Formula; System; Theory; Remark; Normal traction at 0% strain [GPa]; Normal traction at 3% strain [GPa]; Normal traction at 6% strain [GPa]; Normal traction at 9% strain [GPa]; Normal traction at 12% strain [GPa]; Normal traction at 15% strain [GPa]
Ta segregated to a substitutional site at the Σ5 (210)[001] STGB in fcc Cu; one Ta atom per 0.14 nm² of boundary, pulled along its normal at 0 K with the lateral lattice held, 30-site bicrystal 3.6 Å across at its narrowest with boundaries 12 Å apart, strain counted from the clean bicrystal's length, tension positive; DFT-PBEsol; -; -6.3; 0.9; 7.0; 11.9; 15.7; 18.6
(11-21)/[1-100] STGB of close-packed hexagonal Ti; pulled along its normal at 0 K with the lateral lattice held, 36-site bicrystal 5.1 Å across at its narrowest with boundaries 13 Å apart, 450 eV cutoff, strain counted from the clean bicrystal's length, tension positive; DFT-r2SCAN; "a lower structure of the boundary may exist; the cell's two boundaries interact"; 0.0; 4.7; 8.5; 11.6; 14.0; 15.7